{"formula": "Si dangling bond back-bonded to three O atoms near the interface of SiO2 on Si0.5Ge0.5(001) strained to Si", "case": "3.6 Å into the amorphous SiO2 from interface 2, total charge 0, reaction: Si• + NH3 → Si-NH2 + H", "xc": "r²SCAN", "remark": "one path at one site in one model; the bonds that change differ from those named; an end point may not be fully relaxed; more than one step, with one saddle converged; the products have a lower arrangement; not checked against measurements", "reverse barrier [eV]": 0.11}
{"formula": "otherwise H-covered diamond(001)-2×1", "case": "reaction BH2* → BH* + H* (decomposition of an adsorbed fragment; the group's H moves to a surface C atom that is bonded to its site) at the two atoms of one dimer (C-BH2 and bare C), 1.01 nm² cell", "xc": "RPBE//r²SCAN+rVV10", "remark": "r2SCAN+rVV10 missed its lab check on barriers; other bonds change too; the surface rearranged as it relaxed", "reverse barrier [eV]": 0.71}
{"formula": "AlN(10-10), with one NH2 on each top Al and one H on each top N", "case": "etch step *Al + *NH2 + HF(g) + NH3(g) → *Al-F + NH3(g) + NH3(g) (HF turning NH2 into NH3, with NH3 as the proton's relay), 0.93 nm² cell", "xc": "RPBE//r²SCAN+rVV10", "remark": "not checked against measurements; a barrierless path may exist; a higher saddle may lie on the way; the saddle covers only a later part of the step; the saddle covers only part of the step", "E(TS) − E(adsorbed products) [eV]": 0.32}
{"formula": "Si dangling bond back-bonded to three O atoms near the Si(001)/SiO2 interface, model 4", "case": "3.8 Å into the amorphous SiO2 from interface 1, total charge +1, reaction: Si-H + H on an anion → bare Si + H2", "xc": "r²SCAN", "remark": "one path at one site in one model; the bonds that change differ from those named; the same calculation in HSE06 missed its lab check", "reverse barrier [eV]": 0.77}
{"formula": "threefold-coordinated N with a dangling bond (bonded to three Ga) near the Al2SiO5/GaN(0001) interface", "case": "1.1 Å into the GaN from interface 2, the N face, (000-1), of GaN against Al2SiO5, total charge +1, reaction: among the atoms of N-H + H on an anion, a step that breaks N-H and O-H and forms N-H and O-H", "xc": "HSE06", "remark": "one path at one site in one model; a more direct path may be much lower; more than one step, with one saddle converged; not checked against measurements", "reverse barrier [eV]": 1.79}
{"formula": "As_2O≡Ga• centre near the interface of Al2O3 on cation-terminated In0.5Ga0.5As(001)", "case": "0.5 Å into the In0.5Ga0.5As from interface 1, the upper cation-terminated (001) face of In0.5Ga0.5As against Al2O3, total charge 0, reaction: Ga-H + H2O → Ga-OH + H2", "xc": "RPBE", "remark": "one path at one site in one model; the products have a lower arrangement; not checked against measurements", "reverse barrier [eV]": 1.11, "energy change of the reaction (products minus reactants) [eV]": -0.02}
{"formula": "vacant oxygen site near the boundary between (11-20)-oriented ZnO and its amorphous Al2O3 overlayer", "case": "2.1 Å into the amorphous Al2O3 from interface 1, total charge +2, reaction: H in the O vacancy + H on a nearby anion → the vacancy + H2", "xc": "r²SCAN", "remark": "one path at one site in one model; only one step of a longer route, starting from an intermediate; not checked against measurements", "reverse barrier [eV]": 0.41}
{"formula": "Ge(111), with one H on each top Ge atom", "case": "etch step (*Ge)GeH3 + *Ge-H → *Ge + *Ge + GeH4(g) (GeH4 leaving, with a neighbour's H; once the site has reacted with 2 H2), 1.25 nm² cell", "xc": "HSE06-D3(BJ)//r²SCAN+rVV10", "remark": "r2SCAN+rVV10 missed its lab check on barriers; may include the relief of strain in an etched pit", "E(TS) − E(adsorbed products) [eV]": 0.41}
{"formula": "(0001) surface of LaF3", "case": "ligand transfer F* + SiF2Cl2 → Cl* + SiF3Cl, which hands Cl to a top La atom (originally bonded to 9 F), 1.33 nm² slab cell", "xc": "r²SCAN+rVV10", "remark": "this method missed its lab check on barriers; a higher saddle may lie on the way; other bonds change too; the saddle covers only part of the step", "reverse reaction barrier with the products still adsorbed [eV]": 0.83}
{"formula": "a-Si3N4 surface model with 4.3 NH2 sites and 4.3 NH sites per nm²", "case": "etch step (*N)2SiF2 + HCl(g) → (*N)SiClF2 + *NH (HCl breaking the Si-N back bond; once the site has reacted with 1 HF), reacting Si: initial d(Si-F) = 1.59, 1.60 Å, d(Si-N) = 1.71, 1.73 Å, 1.71 Å bond broken, 1.16 nm² supercell", "xc": "r²SCAN+rVV10", "remark": "this method missed its lab check on barriers; a higher saddle may lie on the way; its edge-sharing tetrahedra may be unusually reactive; one patch of a glass that a learned potential made; one site of one small amorphous model; the saddle covers only a later part of the step; the saddle covers only part of the step; the saddle may be that of another motion; the surface is metastable, as it has a lower form", "reverse barrier [eV]": 0.90}
{"formula": "TiN(111) with a complete O layer at the next N layer's sites and H on 1/3 of the O", "case": "reaction O-H* + SiMe3(NMe2) → O-SiMe3* + HNMe2 (first ligand exchange), in-plane supercell area 0.93 nm²", "xc": "r²SCAN+rVV10", "remark": "this method missed its lab check on barriers; a higher saddle may lie on the way; the saddle covers only a later part of the step; the saddle covers only part of the step", "reverse activation barrier measured from the adsorbed final state [eV]": 1.54}
{"formula": "Si(001)-(2×1)-H surface with SB steps (unrebonded)", "case": "reaction BH3(g) + H* → BH2* + H2(g) (exchange with a surface group; the two bonds swap partners) at a surface Si atom at a step's edge, in-plane supercell area 4.73 nm²", "xc": "RPBE//r²SCAN+rVV10", "remark": "not checked against measurements; a higher saddle may lie on the way; the saddle covers only a later part of the step; the saddle covers only part of the step", "reverse activation barrier measured from the adsorbed final state [eV]": 0.34}
{"formula": "GaN(10-10) with each surface Ga terminated by one F and each surface N by one H", "case": "etch step *GaF + *NH + HF(g) + HF(g) → *GaF-F + *NH-H + HF(g) (HF splitting its H-F bond over GaF and NH, with a second HF as the proton's relay), A_cell = 0.99 nm²", "xc": "rev-vdW-DF2//r²SCAN+rVV10", "remark": "not checked against measurements; a higher saddle may lie on the way; a lower path may exist; the saddle covers only a later part of the step; the saddle covers only part of the step", "E(TS) − E(adsorbed products) [eV]": 0.26}
{"formula": "GaF3(01-12) (5-fold-coordinated site)", "case": "ligand transfer F* + SiCl4 → Cl* + SiFCl3, which hands Cl to a top Ga atom (originally bonded to 5 F; already with 1 Cl in place of as many F), 2.01 nm² slab cell", "xc": "RPBE//r²SCAN+rVV10", "remark": "r2SCAN+rVV10 missed its lab check on barriers; a higher saddle may lie on the way; other bonds change too; the saddle covers only a later part of the step; the saddle covers only part of the step", "reverse reaction barrier with the products still adsorbed [eV]": 0.60}
{"formula": "α-cristobalite SiO2(101) with 4.9 single silanols per nm²", "case": "reaction O-Al(NMe2)2* + NH3 → O-Al(NH2)(NMe2)* + HNMe2 (co-reactant's ligand exchange; following O-H* + Al(NMe2)3 → O-Al(NMe2)2* + HNMe2; the grafted Al is bonded to one O and one OH of the surface), 1.63 nm² cell", "xc": "HSE06-D3(BJ)//r²SCAN+rVV10 with a ωB97M-V cluster correction", "remark": "r2SCAN+rVV10 missed its lab check on barriers; a higher saddle may lie on the way; the saddle covers only a later part of the step; the saddle covers only part of the step", "E(TS) − E(adsorbed products) [eV]": 0.29}
{"formula": "amorphous HfO2 with 6.7 OH groups per square nanometer", "case": "reaction O-H* + Ta(NtBu)(NEt2)3 → O-Ta(NtBu)(NEt2)2* + HNEt2 (first ligand exchange), in-plane supercell area 1.19 nm²", "xc": "HSE06-D3(BJ)//r²SCAN+rVV10", "remark": "r2SCAN+rVV10 missed its lab check on barriers; a barrierless path may exist; crowded by its periodic images; one patch of a glass that a learned potential made; other bonds change too", "reverse activation barrier measured from the adsorbed final state [eV]": 0.84}